DFT results

In the lab, unstrained ZnS (β, F-43m) shows a band gap of 3.6 eV (0 K). At the GGA-PBE level, ZnS (P6_3mc) (+1.12% shear strain between [1-100] and [0001]) shows a calculated smallest direct gap of 2.009 eV.
According to PBE0, ε-CoSi has a calculated smallest direct gap of 0.451 eV.
At the GGA-PBEsol level, a two-dimensional crystal of MgI2 (-0.8% uniaxial strain in its plane, at right angles to a shortest lattice vector) shows a lowest optical phonon at the zone centre (negative if imaginary) of 62.60 cm⁻¹.
At the GGA-PBE level, ordered In0.6Ga0.4As (I-4m2) (-1.5% biaxial strain in the (100) plane, other dimensions held) shows a calculated band gap of 0.0 eV.
At the GGA-PBEsol level, Rb6ClBr5 (C2/m) (+1% biaxial strain in the (100) plane, other dimensions held) shows an energy relative to the unstrained cell of 0.709 meV/atom and a mean in-plane stress, positive in tension of 0.403 GPa.
At the GGA-PBEsol level, NiRuAl2 (P4/mmm) shows a lowest optical phonon at the zone centre (negative if imaginary) of 166.9 cm⁻¹.
At the GGA-PBEsol level, RuCo5 (Amm2) shows a volume of 11 Å³/atom.
At the PET-OMat-S (machine-learned potential) level, YBaCuMnO5 (P4mm) shows a shear modulus (Hill average) of 50.47 GPa, a Young's modulus (Hill average) of 130.3 GPa, an elastic constant C11 of 221.3 GPa, an elastic constant C12 of 147.9 GPa, an elastic constant C13 of 70.99 GPa and an elastic constant C33 of 86.37 GPa.